Q: What does rev-vdW-DF2 give for the reaction CN* → C* + N* on Ir(211) precovered with 3.7 CHC per nm² (1.09 nm² surface supercell) (remark: the barrier may be far too high, as the path may not begin at the reactant's lowest pose; the layer rearranges into a higher form than its reference, and a lower one may exist; the search may have missed a lower arrangement of the layer)?
A: The C-N distance in the transition state (breaking bond) is 2.20 Å, the magnitude of the transition state's imaginary frequency (rigid slab) is 303 cm-1, the net Bader charge on the adsorbate in the transition state is -1.01 e and the zero-point correction to the forward barrier is -0.05 eV.

Q: What does optB88-vdW//rev-vdW-DF2 give for the reaction CH3CH(CH3)OH* → CH3CH(CH3)O* + H* on Co(0001) (remark: the same calculation in rev-vdW-DF2 missed its lab check)?
A: The activation barrier from the adsorbed reactant is 0.78 eV and the energy of the transition state relative to the gas-phase reactant is 0.00 eV.

Task: estimate the r2SCAN meta-GGA result for an H atom (neighbours Ga at 1.62 Å (which has 3 O), In at 2.17 Å (5 O); nearest O at 2.66 and 2.78 Å) at an O vacancy holding one H (charge 0; as H on metal; the missing O was bonded to 1 In, 2 Ga and 1 Zn; nearest metals Ga at 1.8 Å, Ga at 2.2 Å, In at 2.4 Å, Zn at 2.9 Å and Ga at 3.6 Å) in amorphous indium gallium zinc oxide with an atomic ratio of In:Ga:Zn = 2:3:1 (remark: a learned potential made the glass; it may ionize in a larger cell; this form is never the stable one in HSE06).
Answer: net s spin on the atom (in its PAW sphere) 0.002 electrons

Q: What does binary-encounter-Bethe (BEB) theory on G0W0 levels//ωB97X-D3(BJ) give for gaseous Mg(NH2)(NEtMe) (name: amido(ethylmethylamido)magnesium) (remark: this method missed its lab check)?
A: The peak total electron-impact ionization cross section is 17.8 Å².

Task: estimate the r2SCAN+rVV10 result for hexagonal tungsten(IV) selenide (space group P6_3/mmc) (2H polytype, [10-10] uniaxial tension, all other stress components zero) (remark: not checked against measurements).
Answer: engineering tensile strain at the peak stress 27.5 %

Q: What does r2SCAN meta-GGA give for W substituting for Ga, with F added, near the a-Al2O3/a-InGaZnO4 interface (6.7 Å from interface 1 on the amorphous InGaZnO4 side) (remark: one site in one model; includes a wider rearrangement of the stack; not checked against measurements)?
A: The binding energy (positive if bound) relative to interstitial F 6.3 Å into the amorphous InGaZnO4 (Fermi level at the VBM of amorphous InGaZnO4) is 0.49 eV.

Task: estimate the BEEF-vdW + harmonic transition-state theory on rescaled rev-vdW-DF2 geometries and vibrations result for O diffusion toward the bulk at the Ru(10-11) surface (θ_O = 1.5 atoms/nm², lowest surface minimum → lowest subsurface minimum ≤ 2.15 Å deep) (remark: the same calculation in rev-vdW-DF2 missed its lab check).
Answer: log10 of the rate constant in s⁻¹ (200 °C) -20.5, log10 of the rate constant in s⁻¹ (300 °C) -14.7 and log10 of the rate constant in s⁻¹ (400 °C) -10.5

Q: What does r2SCAN meta-GGA give for the point defect In_Zn in orthorhombic ordered Mg0.5Zn0.5O (space group Pmc2_1) (chemically ordered alloy)?
A: The unpaired electrons (charge +1) is 0.0 and the unpaired electrons (charge 0) is 1.

Task: estimate the B3LYP-D4/C-PCM result for TS1 for Sc–O cleavage by HF in the Sc2O3 cluster model ScF2(H2O)-OSc(OH)2(H2O) in aqueous solution (3 further explicit waters, etchant at 1 mol/L, a path on which the metal first binds the new group; at this point: Sc-F forms).
Answer: magnitude of the imaginary frequency 126 cm-1 and angle between the forming bond and the bond to the leaving group 76 degrees

Q: What does LAK on r2SCAN geometries give for GaAlAs2 (P-4m2) with Si on 6.25% of the Al sites (6.8×10²⁰ cm⁻³) (ordered alloy, periodic array of neutral dopants, at the undoped r2SCAN lattice, no spin-orbit coupling) (remark: the same calculation in HSE06 missed its lab check; the sampled k-points may miss some valleys)?
A: The rise of the absorption edge (undoped host with as many electrons in jellium) is 0.248 eV, the optical effective mass (undoped host with as many electrons in jellium) is 0.354 m_e and the unscreened plasma energy (undoped host with as many electrons in jellium) is 1.63 eV.

Task: estimate the PBEsol on HSE06 geometries result for Al on Si's site next to interstitial H in ZrSiO4 (space group I41/amd) (charge -1, spin 1/2, about C1 symmetry, nucleus: O with 1 Si at 1.61 Å and 2 Zr at 2.17 to 2.19 Å, 2.17 Å from the atom with the most spin) (remark: this charge is never the stable one; the sign means little, as η is near 1).
Answer: quadrupole coupling eQVzz/h of ¹⁷O -2.47 MHz

Q: What does DD-PBE0 on HSE06 geometries give for the point defect Co_Ti in antiferrodistortive strontium titanium oxide (charge 0, spin 1/2, about C1 symmetry, nucleus: Co with 6 O at 1.82 to 1.95 Å, part of the defect and with the most spin) (remark: some of the distortion may be the host's own)?
A: The net spin on the atom (in its Voronoi cell) is 0.920 electrons.

Q: What does r2SCAN meta-GGA give for As on Ge's site next to Sn on Ge's site in diamond-cubic Ge (space group Fd-3m) (at the measured lattice, charge +1, atom: Sn with 3 Ge at 2.58 to 2.59 Å and 1 As at 2.63 Å, part of the defect)?
A: The Bader charge of Sn (ground state) is 0.43 e.

Q: What does rev-vdW-DF2 give for the band of the bend of OH bonded to Si (the higher in wavenumber of 2 such; one mode per cell) at the reacting site after the step O-H* + SiMe3(OMe) → O-SiMe2(OMe)* + CH4 on OH-terminated amorphous SiO2 (4.1 OH nm⁻²) (1.5 nm² supercell) (remark: not checked against measurements; one small patch, and a learned potential made the glass; the product may have lower forms)?
A: The infrared intensity (per cell, field normal to the surface) is 43 km/mol.

Q: What does r2SCAN-D4//PBE0-D3(BJ) give for the gas-phase reaction CH3CH2NH2 → C2H4 + NH3 (remark: the same calculation in ωB97M-V missed its lab check on main-group barriers)?
A: The activation enthalpy at 298 K (one step) is 270.9 kJ/mol.

Q: What does ωB97M-V/SMD//B3LYP-D4 give for the aqueous-phase hydrolysis of the Mo-O linkage by H3O⁺ in the MoO2(OH)-OMoO2OH cluster representing MoO3 (hydrolytic pathway, 1 M etchant, 6 added explicit waters) (remark: this method missed its lab check; includes the metal's uptake of water; the metal may hold too few waters; forms with a further bridge, which can be much lower, were left out)?
A: The Gibbs energy of the reactant complex relative to the separated reactants (25 °C) is -10.0 kJ/mol, the Gibbs energy of the transition state relative to the separated reactants (Mo-O breaks, 25 °C) is 28.3 kJ/mol and the Gibbs energy of the product complex relative to the separated reactants (25 °C) is 16.5 kJ/mol.